DFT results

ωB97X-D3(BJ) predicts that the pre-reaction complex of the gas-phase protolysis VCl4 + CH3CH(CH3)OH → V(CH3CH(CH3)O)Cl3 + HCl (in the doublet electronic state) has a r(V–Cl) of the scissile bond of 2.18 Å, a V-Cl MBO (bond broken on reaction) of 1.06, a r(H–O) of the scissile bond of 0.97 Å, a H-O MBO (bond broken on reaction) of 0.94, a V-O internuclear distance for the bond formed in going from reactants to products of 2.12 Å and a Mayer bond order (MBO) of the V–O bond created during the reaction of 0.34.